Relaxed structures from a DFT study of Mo on Sn's site in SnO2 (P42/mnm)

They can include metastable forms and reference structures, such as a clean host or a free molecule. Learned potentials proposed many of the starting structures, and made any amorphous part.

A periodic cell (MoO80Sn39, charge +2), relaxed in HSE06:
120
Lattice="9.5091 -4.7546 -6.3757 -4.7546 -9.5091 6.3757 -9.5091 4.7546 -6.3757" pbc="T T T"
O 0.889 -0.884 -11.321
O 1.439 -3.267 -9.586
O -1.423 -1.436 -9.599
O -3.26 1.432 -9.588
Sn 0.001 0.001 -9.546
O -3.844 -5.696 -7.957
O -0.915 -3.833 -7.972
O 3.841 -3.83 -7.981
Sn -2.36 -2.382 -7.966
Sn 2.382 -2.377 -7.973
O -3.799 -0.928 -7.98
O 0.923 -0.92 -7.979
O -5.637 0.903 -7.973
O -3.382 -8.126 -6.375
O -1.481 -6.222 -6.375
O 3.299 -6.208 -6.375
Sn 0.009 -4.754 -6.375
Sn -4.755 -4.739 -6.375
Sn 4.741 -4.749 -6.375
O -3.288 -3.3 -6.375
O 1.462 -3.297 -6.375
O 6.196 -3.282 -6.375
O -6.198 -1.462 -6.375
O -1.439 -1.458 -6.375
Sn -4.722 -0.028 -6.375
Sn 0 0.001 -6.375
O -8.034 1.441 -6.375
O -3.288 1.45 -6.375
O -5.642 -8.624 -4.945
O -0.953 -8.591 -4.802
O 3.841 -8.587 -4.778
Sn -7.18 -7.083 -4.793
Sn -2.372 -7.116 -4.776
Sn 2.378 -7.131 -4.78
Sn 7.127 -7.146 -4.776
O -3.844 -5.696 -4.793
O 0.915 -5.675 -4.778
O 5.708 -5.671 -4.802
O -5.676 -3.836 -4.778
O -0.915 -3.833 -4.778
O 3.841 -3.83 -4.769
Sn -7.131 -2.376 -4.78
Sn -2.36 -2.382 -4.784
Sn 2.382 -2.377 -4.777
O -8.587 -0.917 -4.778
O -3.799 -0.928 -4.771
O 0.923 -0.92 -4.771
O -5.637 0.903 -4.778
Sn -7.083 2.331 -4.793
O -1.493 -10.94 -3.213
Sn -0.021 -9.487 -3.196
Sn 4.754 -9.509 -3.182
O -3.331 -8.071 -3.224
O 6.228 -8.053 -3.181
O 1.446 -8.047 -3.19
O -6.193 -6.241 -3.21
O -1.473 -6.209 -3.181
O 3.309 -6.215 -3.19
Sn -4.755 -4.754 -3.192
Sn 0.002 -4.753 -3.182
Sn 4.776 -4.775 -3.196
Sn -9.53 -4.733 -3.179
O -8.063 -3.293 -3.185
O -3.281 -3.299 -3.194
O 1.439 -3.266 -3.165
O -10.982 -1.454 -3.194
O -6.2 -1.46 -3.185
O -1.423 -1.436 -3.151
Sn -9.508 0.001 -3.192
Sn -4.733 -0.02 -3.179
Sn 0.001 0.001 -3.205
O -3.261 1.432 -3.162
Sn 2.33 -11.838 -1.582
O 0.883 -10.41 -1.597
O -5.677 -8.587 -1.604
O -0.955 -8.58 -1.604
O 3.833 -8.591 -1.597
Sn -7.136 -7.13 -1.597
Sn -2.394 -7.126 -1.59
Sn 2.378 -7.131 -1.594
O -8.595 -5.678 -1.606
O -3.839 -5.674 -1.597
O 0.922 -5.671 -1.597
O -10.462 -3.836 -1.573
O -5.668 -3.832 -1.597
O -0.909 -3.811 -1.582
Sn -11.881 -2.362 -1.599
Sn -7.131 -2.377 -1.595
Sn -2.382 -2.391 -1.599
Sn 2.426 -2.424 -1.581
O -8.595 -0.921 -1.596
O -3.801 -0.917 -1.573
O 0.889 -0.884 -1.429
Mo 4.755 -14.262 0.001
O -1.465 -10.957 0
O 3.28 -10.949 0
Sn -0.032 -9.479 0.001
O -3.314 -8.05 0.001
O 1.444 -8.045 0.001
O -10.95 -6.225 0.001
O -6.215 -6.211 0
O -1.466 -6.207 0
Sn -9.494 -4.759 0.001
Sn -4.763 -4.754 0.001
Sn 0.002 -4.768 0.001
O -8.052 -3.299 0.001
O -3.273 -3.286 0.001
O -1.372 -1.381 0.001
O 0.883 -10.411 1.598
O -5.677 -8.587 1.604
O -0.955 -8.579 1.605
Sn -7.136 -7.13 1.598
Sn -2.394 -7.126 1.591
O -8.595 -5.678 1.607
O -3.839 -5.674 1.598
O -0.909 -3.811 1.583
O -1.493 -10.939 3.214
O -3.331 -8.071 3.225
O -6.193 -6.241 3.211
O -5.642 -8.624 4.946

A periodic cell (MoO80Sn39, charge +1, net moment 1 μB), relaxed in HSE06:
120
Lattice="9.5091 -4.7546 -6.3757 -4.7546 -9.5091 6.3757 -9.5091 4.7546 -6.3757" pbc="T T T"
O 0.893 -0.892 -11.226
O 1.441 -3.279 -9.572
O -1.448 -1.452 -9.572
Sn 0 0 -9.556
O -3.278 1.441 -9.573
O -3.842 -5.698 -7.96
O -0.928 -3.84 -7.968
O 3.835 -3.833 -7.976
Sn -2.376 -2.378 -7.965
Sn 2.377 -2.377 -7.97
O -3.826 -0.923 -7.971
O 0.921 -0.921 -7.972
O -5.668 0.923 -7.973
O -3.382 -8.134 -6.376
O -1.484 -6.236 -6.376
O 3.301 -6.21 -6.376
Sn -0.002 -4.758 -6.376
Sn -4.76 -4.749 -6.376
Sn 4.747 -4.75 -6.376
O -3.299 -3.304 -6.376
O 1.455 -3.301 -6.376
O 6.208 -3.298 -6.376
O -6.209 -1.456 -6.376
O -1.452 -1.457 -6.376
Sn -4.751 -0.002 -6.376
Sn 0 0 -6.376
O -8.05 1.455 -6.376
O -3.297 1.457 -6.376
O -5.648 -8.617 -4.85
O -0.945 -8.594 -4.792
O 3.841 -8.584 -4.782
Sn -7.14 -7.125 -4.788
Sn -2.377 -7.129 -4.77
Sn 2.377 -7.131 -4.782
Sn 7.131 -7.134 -4.769
O -3.842 -5.698 -4.791
O 0.913 -5.678 -4.782
O 5.699 -5.669 -4.792
O -5.676 -3.837 -4.778
O -0.928 -3.84 -4.784
O 3.835 -3.833 -4.776
Sn -7.132 -2.377 -4.781
Sn -2.376 -2.378 -4.786
Sn 2.377 -2.377 -4.781
O -8.588 -0.917 -4.778
O -3.826 -0.923 -4.78
O 0.921 -0.921 -4.779
O -5.668 0.922 -4.779
Sn -7.124 2.371 -4.788
O -1.477 -10.95 -3.197
Sn -0.007 -9.504 -3.188
Sn 4.755 -9.513 -3.187
O -3.307 -8.056 -3.196
O 1.451 -8.051 -3.19
O 6.215 -8.057 -3.183
O -6.196 -6.23 -3.197
O -1.461 -6.205 -3.183
O 3.303 -6.211 -3.19
Sn -4.754 -4.759 -3.189
Sn 4.762 -4.759 -3.188
Sn -9.517 -4.749 -3.187
Sn -0.001 -4.75 -3.187
O -8.058 -3.297 -3.185
O -3.294 -3.303 -3.193
O 1.441 -3.279 -3.179
O -10.97 -1.451 -3.193
O -6.206 -1.457 -3.185
O -1.448 -1.452 -3.18
Sn -9.51 0.005 -3.189
Sn -4.748 -0.005 -3.187
Sn 0 0 -3.195
O -3.278 1.441 -3.178
Sn 2.369 -11.88 -1.588
O 0.913 -10.431 -1.597
O -5.676 -8.588 -1.597
O -0.929 -8.585 -1.595
O 3.833 -8.591 -1.597
Sn -7.132 -7.131 -1.594
Sn -2.379 -7.13 -1.59
Sn 2.377 -7.131 -1.595
O -8.59 -5.675 -1.6
O -3.827 -5.668 -1.592
O 0.921 -5.671 -1.597
O -10.454 -3.839 -1.583
O -5.668 -3.83 -1.593
O -0.913 -3.81 -1.585
Sn -11.886 -2.374 -1.606
Sn -7.132 -2.377 -1.594
Sn -2.379 -2.38 -1.606
Sn 2.385 -2.383 -1.588
O -8.596 -0.924 -1.593
O -3.81 -0.915 -1.583
O 0.893 -0.892 -1.526
O -1.458 -10.965 0
O 3.295 -10.964 0
Sn -0.004 -9.506 0
O -3.303 -8.051 0
O 1.454 -8.052 0
O -10.963 -6.21 0
O -6.21 -6.208 0
O -1.456 -6.204 0
Sn -9.502 -4.759 0
Sn -4.753 -4.75 0
Sn 0.005 -4.759 0
O -8.055 -3.299 0
O -3.272 -3.273 0
O -1.373 -1.374 0
Mo 0 0 0
O 0.912 -10.431 1.597
O -5.676 -8.588 1.597
O -0.929 -8.585 1.595
Sn -7.132 -7.131 1.594
Sn -2.379 -7.13 1.59
O -8.59 -5.675 1.6
O -3.827 -5.668 1.592
O -0.913 -3.81 1.585
O -1.477 -10.949 3.197
O -3.307 -8.056 3.196
O -6.196 -6.23 3.196
O -5.648 -8.617 4.85

A periodic cell (MoO80Sn39, net moment 2 μB), relaxed in HSE06:
120
Lattice="9.5091 -4.7546 -6.3757 -4.7546 -9.5091 6.3757 -9.5091 4.7546 -6.3757" pbc="T T T"
O 0.908 -0.909 -11.188
O 1.447 -3.293 -9.567
O -1.454 -1.456 -9.561
O -3.299 1.457 -9.56
O -3.836 -5.684 -7.965
O -0.928 -3.837 -7.968
O 3.829 -3.833 -7.973
Sn -2.381 -2.376 -7.968
Sn 2.372 -2.376 -7.972
O -3.836 -0.919 -7.968
O 0.919 -0.919 -7.973
O -5.681 0.925 -7.971
O -3.335 -8.09 -6.376
O -1.468 -6.223 -6.376
O 3.3 -6.209 -6.376
Sn -4.759 -4.753 -6.375
Sn -0.006 -4.759 -6.377
Sn 4.752 -4.749 -6.376
O -3.302 -3.3 -6.376
O 1.451 -3.301 -6.378
O 6.204 -3.293 -6.375
O -6.213 -1.453 -6.376
O -1.457 -1.456 -6.376
Sn -4.76 0.007 -6.375
Sn 0 0.001 -6.376
O -8.05 1.45 -6.377
O -3.299 1.459 -6.373
O -5.675 -8.589 -4.786
O -0.93 -8.593 -4.786
O 3.837 -8.585 -4.782
Sn -7.124 -7.138 -4.78
Sn -2.387 -7.139 -4.781
Sn 2.378 -7.131 -4.782
Sn 7.137 -7.12 -4.781
O -3.837 -5.681 -4.784
O 0.917 -5.679 -4.785
O 5.681 -5.669 -4.783
O -5.674 -3.83 -4.779
O -0.928 -3.837 -4.784
O 3.83 -3.834 -4.782
Sn -7.132 -2.377 -4.781
Sn -2.381 -2.376 -4.783
Sn 2.375 -2.378 -4.784
O -8.591 -0.923 -4.779
O -3.836 -0.92 -4.783
O 0.922 -0.923 -4.785
O -5.679 0.926 -4.778
Sn -7.139 2.384 -4.786
O -1.464 -10.96 -3.191
Sn -4.76 -9.504 -3.193
Sn -0.001 -9.51 -3.188
Sn 4.759 -9.51 -3.187
O -3.298 -8.055 -3.186
O 1.455 -8.053 -3.19
O 6.212 -8.052 -3.19
O -6.208 -6.208 -3.184
O -1.458 -6.211 -3.191
O 3.299 -6.209 -3.189
Sn -9.508 -4.758 -3.189
Sn -4.753 -4.753 -3.186
Sn -0.002 -4.755 -3.19
Sn 4.753 -4.75 -3.186
O -8.054 -3.299 -3.187
O -3.297 -3.297 -3.185
O 1.453 -3.3 -3.191
O -10.967 -1.456 -3.186
O -6.21 -1.455 -3.186
O -1.457 -1.453 -3.19
Sn -9.514 0.002 -3.188
Sn -4.754 0.002 -3.188
Sn 0.005 -0.005 -3.183
O -3.291 1.451 -3.185
Sn 2.384 -11.892 -1.589
O 0.924 -10.434 -1.597
O -5.677 -8.586 -1.591
O -0.919 -8.588 -1.593
O 3.835 -8.586 -1.596
Sn -7.13 -7.13 -1.591
Sn -2.374 -7.132 -1.593
Sn 2.377 -7.131 -1.595
O -8.585 -5.674 -1.594
O -3.827 -5.671 -1.592
O 0.919 -5.678 -1.596
O -10.436 -3.839 -1.592
O -5.672 -3.829 -1.591
O -0.918 -3.827 -1.592
Sn -11.893 -2.388 -1.595
Sn -7.133 -2.377 -1.593
Sn -2.368 -2.369 -1.595
Sn 2.369 -2.37 -1.596
O -8.592 -0.923 -1.594
O -3.825 -0.915 -1.59
O 0.919 -0.92 -1.59
O -1.456 -10.967 -0.003
O 3.294 -10.958 0.001
Sn 0.005 -9.515 0
O -3.298 -8.052 0
O 1.458 -8.055 0
O -10.959 -6.215 -0.001
O -6.207 -6.207 0.003
O -1.453 -6.208 0
Sn -9.507 -4.759 0
Sn 0.004 -4.755 -0.001
Sn -4.749 -4.749 0.001
O -8.055 -3.299 0
O -3.287 -3.285 0
O -1.42 -1.418 0
Mo 0 0 0
O 0.925 -10.434 1.595
O -5.674 -8.589 1.597
O -0.919 -8.589 1.592
Sn -7.127 -7.132 1.596
Sn -2.374 -7.132 1.593
O -8.585 -5.676 1.597
O -3.827 -5.671 1.593
O -0.919 -3.824 1.589
O -1.456 -10.965 3.184
O -3.302 -8.052 3.186
O -6.202 -6.216 3.191
O -5.664 -8.599 4.812

A periodic cell (MoO80Sn39, charge +2), relaxed in DD-r2SCAN (24.3% exact exchange):
120
Lattice="9.4416 -4.7208 -6.343 -4.7208 -9.4416 6.343 -9.4416 4.7208 -6.343" pbc="T T T"
O 0.886 -0.882 -11.256
O -1.413 -1.427 -9.55
O 1.427 -3.246 -9.537
Sn 0.001 -0.001 -9.496
O -3.239 1.418 -9.539
O -3.815 -5.66 -7.916
O -0.91 -3.806 -7.932
O 3.813 -3.801 -7.941
Sn -2.343 -2.366 -7.925
Sn 2.365 -2.361 -7.932
O -3.771 -0.924 -7.939
O 0.918 -0.917 -7.938
O -5.6 0.899 -7.932
O -3.357 -8.07 -6.343
O -1.466 -6.176 -6.343
O 3.278 -6.164 -6.343
Sn -4.722 -4.707 -6.343
Sn 0.009 -4.721 -6.343
Sn 4.707 -4.716 -6.343
O -3.266 -3.281 -6.343
O 1.45 -3.276 -6.343
O 6.153 -3.265 -6.343
O -6.152 -1.452 -6.343
O -1.427 -1.447 -6.343
Sn -4.689 -0.028 -6.343
Sn 0.001 -0.001 -6.343
O -7.981 1.431 -6.343
O -3.267 1.436 -6.343
O -5.605 -8.561 -4.913
O -0.947 -8.529 -4.777
O 3.811 -8.526 -4.754
Sn 2.361 -7.082 -4.756
Sn -7.126 -7.038 -4.769
O -3.815 -5.66 -4.769
O 0.911 -5.638 -4.754
O 5.669 -5.635 -4.777
O -5.639 -3.81 -4.754
O -0.91 -3.806 -4.754
Sn -7.081 -2.361 -4.756
Sn -2.343 -2.366 -4.76
Sn 2.365 -2.361 -4.753
O -8.522 -0.912 -4.754
O -5.6 0.899 -4.754
Sn -7.036 2.316 -4.768
Sn -2.352 -7.064 -4.75
Sn 7.074 -7.099 -4.75
O 3.813 -3.801 -4.745
O -3.771 -0.924 -4.747
O 0.918 -0.917 -4.748
O -1.481 -10.861 -3.196
Sn -0.02 -9.422 -3.179
Sn 4.719 -9.444 -3.166
O -3.307 -8.016 -3.207
O 1.434 -7.993 -3.173
O 6.18 -8.002 -3.163
O -6.147 -6.197 -3.194
O -1.458 -6.162 -3.163
O 3.288 -6.17 -3.174
Sn -9.462 -4.701 -3.164
Sn -4.722 -4.723 -3.176
Sn 0.003 -4.72 -3.166
Sn 4.742 -4.742 -3.179
O -8.007 -3.273 -3.169
O -3.262 -3.281 -3.179
O -10.9 -1.441 -3.179
O -6.154 -1.449 -3.169
Sn -9.439 0.001 -3.176
Sn -4.7 -0.021 -3.164
Sn 0.001 -0.001 -3.19
O 1.427 -3.246 -3.149
O -1.413 -1.427 -3.136
O -3.239 1.418 -3.146
Sn 2.316 -11.759 -1.574
O 0.88 -10.341 -1.589
O -5.638 -8.526 -1.595
O -0.949 -8.519 -1.596
O 3.803 -8.53 -1.589
Sn -7.085 -7.082 -1.589
Sn -2.376 -7.077 -1.582
Sn 2.361 -7.082 -1.587
O -8.532 -5.642 -1.598
O -3.81 -5.637 -1.589
O 0.919 -5.633 -1.589
O -10.389 -3.808 -1.565
O -5.631 -3.805 -1.589
O -0.905 -3.783 -1.573
Sn -7.081 -2.361 -1.587
Sn -2.368 -2.379 -1.593
Sn 2.406 -2.405 -1.574
Sn -11.793 -2.343 -1.593
O -8.531 -0.917 -1.589
O -3.773 -0.914 -1.565
O 0.886 -0.882 -1.43
O -1.453 -10.879 0
O 3.261 -10.874 0
Sn -0.03 -9.414 0
O -3.292 -7.996 0
O 1.432 -7.991 0
O -10.873 -6.178 0
O -6.169 -6.167 0
O -1.453 -6.162 0
Sn -9.427 -4.727 0
Sn -4.729 -4.722 0
Sn 0.003 -4.736 0
O -7.997 -3.279 0
O -3.253 -3.267 0
O -1.363 -1.373 0
Mo 0 0 0
O 0.88 -10.342 1.589
O -5.638 -8.526 1.595
O -0.949 -8.519 1.596
Sn -7.085 -7.082 1.59
Sn -2.376 -7.077 1.583
O -8.532 -5.642 1.598
O -3.81 -5.637 1.589
O -0.905 -3.783 1.574
O -1.481 -10.86 3.197
O -3.307 -8.016 3.208
O -6.147 -6.197 3.194
O -5.605 -8.561 4.913

A periodic cell (MoO80Sn39, charge +1, net moment 1 μB), relaxed in DD-r2SCAN (24.3% exact exchange):
120
Lattice="9.4416 -4.7208 -6.343 -4.7208 -9.4416 6.343 -9.4416 4.7208 -6.343" pbc="T T T"
O 0.891 -0.89 -11.16
O 1.43 -3.258 -9.522
O -1.436 -1.441 -9.522
Sn 0 0 -9.505
O -3.257 1.429 -9.523
O -3.813 -5.66 -7.919
O -0.923 -3.811 -7.927
O 3.807 -3.804 -7.935
Sn -2.359 -2.362 -7.924
Sn 2.361 -2.361 -7.929
O -3.797 -0.919 -7.93
O 0.917 -0.917 -7.931
O -5.629 0.917 -7.932
O -3.355 -8.074 -6.343
O -1.469 -6.188 -6.343
O 3.279 -6.164 -6.343
Sn -4.727 -4.716 -6.343
Sn -0.002 -4.725 -6.343
Sn 4.714 -4.717 -6.343
O -3.277 -3.283 -6.343
O 1.443 -3.28 -6.343
O 6.164 -3.278 -6.343
O -6.163 -1.445 -6.343
O -1.439 -1.446 -6.343
Sn -4.717 -0.003 -6.343
Sn 0 0 -6.343
O -7.995 1.445 -6.343
O -3.276 1.444 -6.343
O -5.612 -8.552 -4.817
O -0.94 -8.531 -4.768
O 3.812 -8.522 -4.758
Sn -7.089 -7.075 -4.763
Sn 2.36 -7.081 -4.757
O -3.813 -5.66 -4.766
O 0.909 -5.64 -4.757
O 5.66 -5.632 -4.767
O -5.638 -3.809 -4.754
O -0.923 -3.811 -4.759
O 3.807 -3.804 -4.751
Sn -7.081 -2.36 -4.756
Sn -2.359 -2.362 -4.762
Sn 2.361 -2.361 -4.757
O -8.524 -0.912 -4.754
O -3.797 -0.919 -4.756
O 0.917 -0.917 -4.755
O -5.629 0.917 -4.754
Sn -7.073 2.354 -4.763
Sn -2.358 -7.076 -4.744
Sn 7.078 -7.086 -4.744
O -1.464 -10.871 -3.18
Sn -0.007 -9.437 -3.172
Sn 4.72 -9.446 -3.17
O -3.285 -8.001 -3.179
O 1.439 -7.996 -3.174
O 6.169 -8.003 -3.165
O -6.151 -6.184 -3.179
O -1.448 -6.159 -3.165
O 3.282 -6.166 -3.174
Sn -9.449 -4.716 -3.171
Sn -4.721 -4.726 -3.173
Sn 0 -4.716 -3.17
Sn 4.728 -4.726 -3.172
O -8.003 -3.276 -3.169
O -3.273 -3.283 -3.177
O 1.43 -3.258 -3.163
O -10.889 -1.438 -3.177
O -6.16 -1.445 -3.169
O -1.436 -1.441 -3.163
Sn -9.441 0.005 -3.173
Sn -4.714 -0.005 -3.171
Sn 0 0 -3.181
O -3.257 1.429 -3.162
Sn 2.352 -11.796 -1.58
O 0.908 -10.359 -1.588
O -5.638 -8.525 -1.588
O -0.924 -8.523 -1.587
O 3.804 -8.529 -1.589
Sn -7.082 -7.081 -1.586
Sn -2.362 -7.08 -1.581
Sn 2.36 -7.081 -1.587
O -8.528 -5.638 -1.592
O -3.798 -5.631 -1.584
O 0.917 -5.633 -1.589
O -10.381 -3.81 -1.575
O -5.63 -3.801 -1.585
O -0.908 -3.781 -1.576
Sn -11.799 -2.356 -1.599
Sn -7.081 -2.36 -1.586
Sn -2.363 -2.365 -1.599
Sn 2.368 -2.366 -1.58
O -8.532 -0.92 -1.585
O -3.781 -0.911 -1.575
O 0.891 -0.89 -1.526
O -1.445 -10.886 0
O 3.274 -10.886 0
Sn -0.004 -9.438 0
O -3.282 -7.996 0
O 1.442 -7.997 0
O -10.885 -6.163 0
O -6.164 -6.162 0
O -1.444 -6.159 0
Sn -9.435 -4.725 0
Sn -4.719 -4.717 0
Sn 0.006 -4.726 0
O -8 -3.277 0
O -3.252 -3.254 0
O -1.366 -1.367 0
Mo 0 0 0
O 0.908 -10.359 1.589
O -5.638 -8.525 1.588
O -0.924 -8.523 1.587
Sn -7.082 -7.081 1.586
Sn -2.362 -7.08 1.581
O -8.528 -5.638 1.592
O -3.798 -5.631 1.584
O -0.908 -3.782 1.577
O -1.464 -10.871 3.18
O -3.285 -8.001 3.18
O -6.151 -6.184 3.18
O -5.612 -8.552 4.817

A periodic cell (MoO80Sn39, net moment 2 μB), relaxed in DD-r2SCAN (24.3% exact exchange):
120
Lattice="9.4416 -4.7208 -6.343 -4.7208 -9.4416 6.343 -9.4416 4.7208 -6.343" pbc="T T T"
O 0.902 -0.903 -11.13
O 1.435 -3.27 -9.52
O -1.441 -1.446 -9.512
O -3.281 1.447 -9.508
O -3.806 -5.646 -7.923
O -0.922 -3.807 -7.928
O 3.801 -3.803 -7.932
Sn -2.363 -2.359 -7.927
Sn 2.356 -2.359 -7.932
O -3.806 -0.916 -7.927
O 0.914 -0.915 -7.932
O -5.642 0.919 -7.929
O -3.304 -8.025 -6.343
O -1.452 -6.174 -6.343
O 3.278 -6.164 -6.343
Sn -4.724 -4.72 -6.342
Sn -0.005 -4.724 -6.344
Sn 4.719 -4.717 -6.343
O -3.28 -3.279 -6.343
O 1.441 -3.28 -6.347
O 6.16 -3.274 -6.342
O -6.167 -1.442 -6.343
O -1.445 -1.444 -6.343
Sn -4.725 0.005 -6.342
Sn 0 0 -6.343
O -7.995 1.439 -6.344
O -3.278 1.446 -6.339
O -0.925 -8.529 -4.761
O 3.807 -8.524 -4.756
Sn -7.075 -7.087 -4.753
Sn -2.369 -7.085 -4.756
Sn 2.361 -7.081 -4.757
Sn 7.084 -7.072 -4.756
O -3.808 -5.641 -4.757
O 0.914 -5.641 -4.76
O 5.641 -5.633 -4.757
O -5.636 -3.801 -4.755
O -0.921 -3.807 -4.759
O 3.802 -3.806 -4.758
Sn -7.082 -2.36 -4.756
Sn -2.363 -2.36 -4.758
Sn 2.36 -2.363 -4.761
O -8.527 -0.917 -4.755
O -3.807 -0.917 -4.758
O 0.919 -0.919 -4.762
O -5.639 0.921 -4.753
Sn -7.086 2.365 -4.763
O -5.64 -8.521 -4.745
O -1.453 -10.879 -3.176
Sn -4.729 -9.434 -3.173
Sn -0.002 -9.442 -3.172
Sn 4.725 -9.444 -3.17
O -3.275 -8.001 -3.169
O 1.442 -7.998 -3.173
O 6.166 -7.998 -3.172
O -6.165 -6.159 -3.166
O -1.445 -6.165 -3.173
O 3.277 -6.164 -3.172
Sn -9.44 -4.725 -3.173
Sn -4.721 -4.719 -3.169
Sn 0 -4.722 -3.174
Sn 4.719 -4.717 -3.17
O -7.998 -3.278 -3.17
O -3.276 -3.277 -3.169
O 1.444 -3.282 -3.177
O -10.887 -1.443 -3.17
O -6.164 -1.443 -3.17
O -1.447 -1.441 -3.173
Sn -9.446 0.002 -3.172
Sn -4.719 0 -3.171
Sn 0.007 -0.008 -3.169
O -3.269 1.438 -3.167
Sn 2.365 -11.807 -1.58
O 0.918 -10.362 -1.589
O -5.64 -8.522 -1.58
O -0.914 -8.525 -1.585
O 3.806 -8.524 -1.587
Sn -7.081 -7.079 -1.582
Sn -2.358 -7.081 -1.585
Sn 2.361 -7.081 -1.586
O -8.523 -5.636 -1.584
O -3.8 -5.635 -1.583
O 0.915 -5.64 -1.588
O -10.362 -3.809 -1.585
O -5.635 -3.8 -1.582
O -0.913 -3.801 -1.585
Sn -11.805 -2.369 -1.587
Sn -7.082 -2.36 -1.585
Sn -2.352 -2.357 -1.586
Sn 2.354 -2.354 -1.589
O -8.528 -0.917 -1.587
O -3.796 -0.913 -1.582
O 0.919 -0.92 -1.597
O -1.443 -10.887 -0.004
O 3.274 -10.881 0.002
Sn 0.004 -9.447 0
O -3.276 -7.997 0
O 1.445 -8 0
O -10.881 -6.167 -0.001
O -6.162 -6.162 0.004
O -1.442 -6.162 0
Sn -9.44 -4.724 0.001
Sn -4.716 -4.717 0.002
Sn 0.003 -4.721 -0.001
O -7.999 -3.278 0.001
O -3.269 -3.267 0.001
O -1.417 -1.416 0
Mo 0 0 0
O 0.921 -10.361 1.586
O -5.635 -8.527 1.589
O -0.915 -8.526 1.585
Sn -7.077 -7.082 1.589
Sn -2.358 -7.082 1.585
O -8.522 -5.638 1.589
O -3.799 -5.635 1.585
O -0.915 -3.795 1.581
O -1.44 -10.888 3.166
O -3.28 -7.995 3.17
O -6.156 -6.172 3.177
O -5.623 -8.539 4.787

A periodic cell (MoO80Sn39, charge +1, net moment 1 μB), relaxed in r2SCAN:
120
Lattice="9.5192 -4.7596 -6.4013 -4.7596 -9.5192 6.4013 -9.5192 4.7596 -6.4013" pbc="T T T"
O 0.897 -0.896 -11.266
O 1.442 -3.283 -9.61
O -1.449 -1.454 -9.611
Sn 0 0 -9.592
O -3.282 1.44 -9.611
O -3.846 -5.706 -7.992
O -0.929 -3.843 -8
O 3.839 -3.836 -8.008
Sn -2.378 -2.381 -7.997
Sn 2.38 -2.38 -8.002
O -3.829 -0.926 -8.003
O 0.924 -0.923 -8.003
O -5.674 0.924 -8.005
O -3.378 -8.136 -6.401
O -1.48 -6.237 -6.401
O 3.305 -6.216 -6.401
Sn -4.766 -4.754 -6.401
Sn -0.001 -4.763 -6.401
Sn 4.752 -4.755 -6.401
O -3.303 -3.309 -6.401
O 1.457 -3.305 -6.401
O 6.214 -3.304 -6.401
O -6.215 -1.457 -6.401
O -1.452 -1.459 -6.401
Sn -4.756 -0.003 -6.401
Sn 0 0 -6.401
O -8.059 1.456 -6.401
O -3.302 1.457 -6.401
O -5.656 -8.623 -4.865
O -0.946 -8.602 -4.812
O 3.843 -8.593 -4.801
Sn -7.148 -7.133 -4.807
Sn -2.377 -7.134 -4.789
Sn 2.38 -7.139 -4.801
Sn 7.136 -7.145 -4.789
O -3.846 -5.706 -4.811
O 0.916 -5.685 -4.801
O 5.706 -5.676 -4.812
O -5.683 -3.841 -4.797
O -0.929 -3.843 -4.803
O 3.839 -3.836 -4.794
Sn -7.139 -2.38 -4.8
Sn -2.378 -2.381 -4.805
Sn 2.38 -2.38 -4.801
O -8.595 -0.919 -4.797
O -3.829 -0.926 -4.799
O 0.924 -0.923 -4.799
O -5.674 0.924 -4.797
Sn -7.131 2.373 -4.807
O -1.477 -10.96 -3.21
Sn -0.007 -9.514 -3.201
Sn 4.759 -9.524 -3.199
O -3.311 -8.066 -3.209
O 1.452 -8.061 -3.203
O 6.22 -8.068 -3.195
O -6.202 -6.236 -3.209
O -1.461 -6.21 -3.195
O 3.308 -6.218 -3.203
Sn -9.526 -4.754 -3.2
Sn -4.76 -4.765 -3.202
Sn 0 -4.755 -3.199
Sn 4.767 -4.765 -3.201
O -8.068 -3.302 -3.198
O -3.299 -3.309 -3.206
O 1.442 -3.283 -3.192
O -10.98 -1.451 -3.206
O -6.211 -1.458 -3.198
O -1.449 -1.454 -3.192
Sn -9.519 0.005 -3.202
Sn -4.752 -0.006 -3.2
Sn 0 0 -3.21
O -3.282 1.441 -3.191
Sn 2.371 -11.893 -1.594
O 0.915 -10.443 -1.603
O -5.683 -8.596 -1.602
O -0.93 -8.594 -1.602
O 3.836 -8.6 -1.604
Sn -7.14 -7.14 -1.6
Sn -2.381 -7.138 -1.596
Sn 2.38 -7.139 -1.601
O -8.598 -5.683 -1.607
O -3.831 -5.677 -1.598
O 0.924 -5.679 -1.604
O -10.466 -3.843 -1.589
O -5.676 -3.834 -1.6
O -0.914 -3.813 -1.59
Sn -11.896 -2.374 -1.612
Sn -7.139 -2.38 -1.6
Sn -2.383 -2.385 -1.612
Sn 2.388 -2.386 -1.594
O -8.603 -0.926 -1.6
O -3.813 -0.917 -1.589
O 0.897 -0.896 -1.536
O -1.457 -10.976 0
O 3.299 -10.975 0
Sn -0.004 -9.516 0
O -3.307 -8.061 0
O 1.455 -8.062 0
O -10.974 -6.216 0
O -6.216 -6.214 0
O -1.457 -6.21 0
Sn -9.511 -4.764 0
Sn -4.759 -4.757 0
Sn 0.006 -4.765 0
O -8.065 -3.303 0
O -3.28 -3.282 0
O -1.381 -1.383 0
Mo 0 0 0
O 0.915 -10.443 1.604
O -5.683 -8.596 1.602
O -0.93 -8.594 1.602
Sn -7.14 -7.14 1.601
Sn -2.381 -7.138 1.596
O -8.598 -5.683 1.607
O -3.831 -5.677 1.599
O -0.914 -3.813 1.591
O -1.478 -10.96 3.21
O -3.311 -8.066 3.21
O -6.202 -6.236 3.209
O -5.656 -8.624 4.865
